Computed values

With rMS-RPBEl, we obtain for neutral magnesium on the rhodium site (14-fold site) in MgZr3Rh4 in R-3m (32-atom cell, chemical potentials of the pure elements) (remark: doubtful: it includes the strain energy of another functional's geometry) a formation energy of 1.79 eV. With r²SCAN, we obtain for a gallium atom occupying a cadmium lattice site in Ag2CdSiSe3Te in Cm (1 out of 4) (remark: doubtful) a substitution energy of 1.01 eV. With evGW@r2SCAN, we obtain for BiSb3Ge2O10 in P1 a theoretical band gap of 4.49 eV. With r2SCAN+SOC, we obtain for SrScAs in I4/mmm a density of states within about 0.2 eV of the Fermi level of 1.067 states/eV per atom. With r2SCAN+SOC, we obtain for a (001)-oriented surface of La2PtPd2 in Immm (12.1 Å thick film) (remark: doubtful: it includes the strain energy of another functional's geometry) a surface energy of 1.41 J/m2. With HSE, we obtain for a (101)-oriented surface of NiCuIn4 in P4/mmm (14.3 Å thick film) a work function of 4.03 eV. Calculations on a (010)-oriented surface of IrSb2 in P21/c (6.6 Å thick film) with SCAN+rVV10 yield an electron affinity of 4.56 eV. With HSE, we obtain for a molybdenum atom occupying an arsenic lattice site in CaAgAsO4 in Cmcm (1 out of 4) a theoretical widest gap near the Fermi level of 2.078 eV, a theoretical gap between filled and empty levels of 0.568 eV, a net spin moment of the cell of 1 μB and a largest spin moment on one atom of 0.712 μB.